DFT results

Compound; Case; Functional; Remark; Result
t-ZrO₂ (112) slab in vacuum (P42/nmc, 8 cation layers); Miller indices referred to a 3.6 × 3.6 × 5.2 Å cell, NH substituted for O, 1 per 37 Å² surface cell on each side; r2SCAN+rVV10; "not checked against measurements; it may have no barrier to the lower form; sensitive to the arrangement of H; only metastable"; "absolute electrostatic potential energy difference between the vacuum regions on either side of the slab 0.01 eV; Δ(E_vac − E_VBM) relative to the bare film (bulk VBM, mean of the two faces) 0.88 eV"
a free-standing (112) film of 8 cation layers cut from tetragonal (P42/nmc) HfO2; indexed on a 3.6 × 3.6 × 5.2 Å cell, with 1 × (O replaced by NH) on each face per 36 Å² cell; LDA on r2SCAN+rVV10 geometries; "not checked against measurements; it may have no barrier to the lower form; sensitive to the arrangement of H; only metastable"; absolute electrostatic potential energy difference between the vacuum regions on either side of the slab 0.00 eV
M-phase (P21/c) Hf₀.₅Zr₀.₅O₂ (-111) film with 5 layers of metal ions and vacuum on both sides; Hf/Zr in alternate layers, double-sided adsorption, 1 NH₃ per side, cell area 44 Å²; LDA on r2SCAN+rVV10 geometries; "not checked against measurements; sensitive to the arrangement of H"; absolute electrostatic potential energy difference between the vacuum regions on either side of the slab 0.00 eV